DFT results

According to r2SCAN+rVV10, Mo on Zn(0001) in pseudomorphic registry has a minor principal misfit strain against its own bcc (110) (+ tensile, − compressive) of -17.5 %, a higher principal coherency strain in the film, against its own bcc (110) (positive if tensile) of 1.1 % and a biaxial strain ε vs. fcc (111) at equal volume per atom (tensile > 0) of -7.4 %.
According to PBE0-D3(BJ), gaseous Si(OH)(OMe)3 has a smallest Si-O interatomic distance, central atom to ligand of 1.623 Å, a longest Si–O distance from central atom to ligand of 1.632 Å, an intrinsic atomic orbital (IAO) charge of the central Si atom of 1.83 e and a q(Si) of the central atom from Bader analysis of 3.27 e.